Within r2SCAN, hexagonal Ag$_3$Gd$_3$GeSi$_2$ (#189) is found to have a ΔH$_f$ of -0.61 eV/atom.

Within r2SCAN, Fe3Te4 (R-3) is found to have a ΔH$_f$ of -0.04 eV/atom.